{"compound": "otherwise hydrogen-covered silicon (001)-(2×1) surface with SB steps in the rebonded configuration", "system": "reaction Ge2H6(g) → GeH3* + GeH3* (dissociative adsorption) at two neighbouring rebonded atoms at a step's foot (bare Si and bare Si), surface cell area 4.73 nm²", "method": "HSE06-D3(BJ)//r²SCAN+rVV10", "remark": "r2SCAN+rVV10 missed its lab check on barriers; other bonds change too; the product isn't quite the equation's", "reverse barrier [eV]": 1.38}
{"compound": "hydroxylated α-quartz SiO₂(0001) with 9.7 geminal silanols per nm²", "system": "etch step (*O)2SiF2 + HF(g) → (*O)SiF3 + *OH (HF breaking the Si-O back bond, with a neighbouring group of the surface as the proton's relay), surface unit cell of 1.44 nm²", "method": "r²SCAN+rVV10", "remark": "this method missed its lab check on barriers; a higher saddle may lie on the way; the saddle covers only a later part of the step; the saddle covers only part of the step", "reverse barrier [eV]": 0.53}
{"compound": "4H-SiC(0001) with a monolayer of OH (one on each top-layer Si)", "system": "etch step (*C)3Si(OH) + H2O(g) → (*C)2Si(OH)2 + *CH (H2O breaking the Si-C back bond), 0.98 nm² supercell", "method": "rev-vdW-DF2//r²SCAN+rVV10", "remark": "r2SCAN+rVV10 missed its lab check on barriers; a higher saddle may lie on the way; on the hexagonally stacked one of this polytype's two terraces; the saddle covers only a later part of the step; the saddle covers only part of the step", "reverse barrier [eV]": 1.11}
{"compound": "O-vacancy defect near the Hf₀.₅Zr₀.₅O₂(100) (orthorhombic)/SiO₂ (amorphous) interface", "system": "5.0 Å into the amorphous SiO2 from interface 1, total charge 0, reaction: Si-Si + H2O → Si-OH + H-Si", "method": "r²SCAN+rVV10", "remark": "one path at one site in one model; may include a change elsewhere in the stack; the products have a lower arrangement; not checked against measurements", "reverse barrier [eV]": 2.52}
{"compound": "an O vacancy near the interface of amorphous Al2O3 on amorphous InGa3Zn2O8", "system": "6.7 Å into the amorphous InGa3Zn2O8 from interface 2, total charge +1, reaction: H in the O vacancy → the vacancy + H on a nearby anion", "method": "HISS", "remark": "one path at one site in one model; more than one step, with one saddle converged; the products have a lower arrangement; not checked against measurements", "reverse barrier [eV]": 1.85}
{"compound": "otherwise H-covered Si(001)-2×1", "system": "reaction SiH2Cl* + H* → SiH2* + HCl(g) (elimination from an adsorbed fragment; the group's Cl leaves with the other site's H) at the two atoms of one dimer (Ge-SiH2Cl and Ge-H), 2.36 nm² cell", "method": "ωB97M-V//r²SCAN+rVV10", "remark": "not checked against measurements; a lower path may exist; the path's product lies well above the lowest", "reverse barrier (from the adsorbed products) [eV]": 0.32}
{"compound": "oxygen vacancy (V_O) close to the interface between amorphous HfO₂ and amorphous In₃GaZn₂O₈", "system": "1.4 Å into the amorphous HfO2 from interface 2, total charge 0, reaction: the O vacancy + H2 → 2 H on its cations", "method": "r2SCAN meta-GGA", "remark": "one path at one site in one model; the H2 is bound to the site; not checked against measurements", "reverse barrier [eV]": 1.26}
{"compound": "amorphous InGaZnO4 with 6.9 OH per nm²", "system": "etch step *Ga + *OH + HF(g) + HF(g) → *Ga-F + HF(g) + H2O(g) (HF turning OH into H2O, with a second HF as the proton's relay, with its F going to Ga), 1.16 nm² cell", "method": "RPBE//r²SCAN+rVV10", "remark": "not checked against measurements; a barrierless path may exist; a higher saddle may lie on the way; one patch of a glass that a learned potential made; the product is barely a minimum; the saddle covers only a later part of the step; the saddle covers only part of the step; the surface is metastable, as it has a lower form", "reverse barrier (from the adsorbed products) [eV]": 0.07}
{"compound": "Ge(100)-(2×1), with one H on each dimer atom", "system": "etch step (*Ge)GeF3 + HF(g) → *GeH + GeF4(g) (HF breaking the last Ge-Ge back bond; once the site has reacted with 2 HF), 1.28 nm² cell", "method": "r²SCAN+rVV10", "remark": "this method missed its lab check on barriers; a lower path may exist; may include the relief of strain in an etched pit", "reverse barrier (from the adsorbed products) [eV]": 1.19}
{"compound": "(0001)-oriented β-Si₃N₄ covered by NH₂ and NH species at respective areal densities of 6.0 and 6.0 per nm²", "system": "etch step (*N)2(*NH)Hf(NH2) + HF(g) + H2O(g) → (*N)2(*NH)HfF + H2O(g) + NH3(g) (HF replacing NH2, with H2O as the proton's relay; Hf in place of the reacting Si atom; the site also has a dative bond to *NH), 1.50 nm² supercell", "method": "r²SCAN+rVV10", "remark": "this method missed its lab check on barriers; a barrierless path may exist; a higher saddle may lie on the way; the saddle covers only a later part of the step; the saddle covers only part of the step; the saddle may be that of another motion", "reverse barrier (from the adsorbed products) [eV]": 0.13}
{"compound": "hydroxylated tetragonal SrTiO3(001), SrO-ended, with 3.3 OH that bridge two Sr and 3.3 lattice OH per nm²", "system": "etch step *Sr + *OH + HF(g) + H2O(g) → *Sr-F + H2O(g) + H2O(g) (HF turning OH into H2O, with H2O as the proton's relay, with its F going to Sr), surface unit cell of 1.21 nm²", "method": "HSE06-D3(BJ)//r²SCAN+rVV10", "remark": "not checked against measurements; a higher saddle may lie on the way; the saddle covers only a later part of the step; the saddle covers only part of the step; the saddle may be that of another motion; the surface is metastable, as it has a lower form", "reverse barrier (from the adsorbed products) [eV]": 0.01}
{"compound": "DB_Si (Ge2O back-bond configuration) near the Si₀.₇₅Ge₀.₂₅(001)/SiO₂/HfO₂ interface (Si₀.₇₅Ge₀.₂₅ at the in-plane lattice constant of Si)", "system": "0.4 Å into the Si0.75Ge0.25 from interface 4, the lower (001) face of Si0.75Ge0.25 against SiO2, total charge 0, reaction: Si-H + H2O → Si-OH + H2", "method": "r²SCAN+rVV10", "remark": "one path at one site in one model; the products have a lower arrangement; not checked against measurements", "reverse barrier [eV]": 1.44, "reaction energy (final less initial state) [eV]": 1.00}
{"compound": "non-defective Si–O linkage near the a-SiO₂/a-InGaZnO₄ heterointerface (model 2)", "system": "0.8 Å into the amorphous SiO2 from interface 2, total charge 0, reaction: Si-O + H2O → Si-OH + H-O", "method": "HISS", "remark": "one path at one site in one model; an end point may not be fully relaxed; more than one step, with one saddle converged; the path dips below its end; not checked against measurements", "reverse barrier [eV]": 0.39}
{"compound": "SiO₂ on Si₀.₇₅Ge₀.₂₅(001) coherently strained to Si", "system": "Si dangling bond (backed by two Si and one Ge, a model of the Pb1 centre) near the interface, 1.0 Å into the Si0.75Ge0.25 from interface 1, total charge 0, reaction: Si-H + HF → Si-F + H2", "method": "HISS", "remark": "one path at one site in one model; the products have a lower arrangement; not checked against measurements", "reverse barrier [eV]": 1.70}
{"compound": "As dangling bond (back-bonded to two Ga) near the Al₂O₃/As-terminated GaAs(001) interface", "system": "0.7 Å into the GaAs from interface 1, the upper As-terminated (001) face of GaAs against Al2O3, total charge +1, reaction: As-H + H in a bond of the channel → bare As + H2", "method": "r2SCAN meta-GGA", "remark": "one path at one site in one model; the bonds that change differ from those named; an end point may not be fully relaxed; a higher saddle may be missing; more than one step, with one saddle converged; not checked against measurements", "reverse barrier [eV]": 1.47}
{"compound": "Si dangling-bond defect of the N_2O≡Si type near the interface of Si₂N₂O on Si(001)", "system": "3.4 Å into the amorphous Si2N2O from interface 2, total charge 0, reaction: Si-H + HF → Si-F + H2", "method": "r²SCAN+rVV10", "remark": "one path at one site in one model; not checked against measurements", "reverse barrier [eV]": 2.18}
{"compound": "a Si dangling bond (backed by three O) near the interface of SiO2 on Si(001) (model 2)", "system": "2.6 Å into the amorphous SiO2 from interface 1, total charge 0, reaction: Si-H → bare Si + H on a nearby anion", "method": "r2SCAN meta-GGA", "remark": "one path at one site in one model; the products have a lower arrangement; the same calculation in HSE06 missed its lab check", "reverse barrier [eV]": 0.77, "reaction energy (final less initial state) [eV]": 2.82}
{"compound": "oxygen vacancy (V_O) close to the interface between amorphous Al₂O₃ and amorphous InGaZn₄O₇", "system": "5.2 Å into the amorphous Al2O3 from interface 1, total charge +2, reaction: H in the O vacancy + H on a nearby anion → the vacancy + H2", "method": "HISS", "remark": "one path at one site in one model; an end point may not be fully relaxed; may include a change elsewhere in the stack; more than one step, with one saddle converged; the path dips below its end; the products have a lower arrangement; not checked against measurements", "reverse barrier [eV]": 0.29}
{"compound": "bare InAs(111)B surface in its (2×2) phase", "system": "reaction H2S(g) → SH* + H* (dissociative adsorption) at two atoms of one trimer (bare As and bare As), surface cell area 1.92 nm²", "method": "r²SCAN+rVV10", "remark": "this method missed its lab check on barriers; other bonds change too", "reverse barrier [eV]": 0.25}
{"compound": "pristine MgO(100)", "system": "etch step *OH + *OH → *O + H2O(g) (H2O forming from OH and a neighbouring OH; once the site has reacted with 2 HBr), 1.41 nm² supercell", "method": "RPBE//r²SCAN+rVV10", "remark": "not checked against measurements; a higher saddle may lie on the way; the initial surface may have a lower form; the saddle covers only a later part of the step; the saddle covers only part of the step", "reverse barrier (from the adsorbed products) [eV]": 0.87}
{"compound": "N(Si)2 dangling-bond defect near the interfaces of Si₃N₄ with the polar faces of Al₀.₂₅Ga₀.₇₅N", "system": "2.4 Å into the amorphous Si3N4 from interface 2, the N face, (000-1), of Al0.25Ga0.75N against Si3N4, total charge 0, reaction: N• + H2 → N-H + H", "method": "RPBE", "remark": "one path at one site in one model; an end point may not be fully relaxed; the end differs between HSE06 and r2SCAN; not checked against measurements", "reverse barrier [eV]": 0.74, "reaction energy (final less initial state) [eV]": 0.14}
{"compound": "near-interfacial oxygen vacancy in the Al₂O₃/Al₀.₂₅Ga₀.₇₅N(0001) system", "system": "1.1 Å into the amorphous Al2O3 from interface 1, the Ga face, (0001), of Al0.25Ga0.75N against Al2O3, total charge +1, reaction: H in the O vacancy → the vacancy + H on a nearby anion", "method": "r2SCAN meta-GGA", "remark": "one path at one site in one model; the products have a lower arrangement; not checked against measurements", "reverse barrier [eV]": 0.03, "reaction energy (final less initial state) [eV]": 2.35}
{"compound": "an O vacancy near the interface of amorphous HfO2 on amorphous InGaZnO4", "system": "6.7 Å into the amorphous InGaZnO4 from interface 2, total charge 0, reaction: the O vacancy + H2 → 2 H on its cations", "method": "r²SCAN+rVV10", "remark": "one path at one site in one model; may include a change elsewhere in the stack; the products have a lower arrangement; not checked against measurements", "reverse barrier [eV]": 1.12}
{"compound": "silicon dangling bond with two Si neighbors and one O neighbor, near the interface between Si(001) and HfO₂", "system": "0.4 Å into the Si from interface 1, the upper (001) face of Si against HfO2, total charge 0, reaction: Si• + HF → Si-F + H", "method": "r2SCAN meta-GGA", "remark": "one path at one site in one model; the released atom ends up bonded, not free; an end point may not be fully relaxed; more than one step, with one saddle converged; not checked against measurements", "reverse barrier [eV]": 1.34}